Computed values

With DFT-r2SCAN, we obtain for LaBi2O4Br (P4/mmm) a density of 7.83 g/cm^3, an energy relative to competing phases of -48 meV per atom and a cohesive energy Ec of 4.77 eV per atom.